DFT results

Calculations on monoclinic CuGe2Hg2Na3S8 in No. 5 with PBEsol yield a ΔH_mix relative to Na2HgGeS4 (I-42m) and Cu2HgGeS4 (I-42m) of 27.86 meV per atom and a mh* (harmonic average over directions) of 0.596 m_e.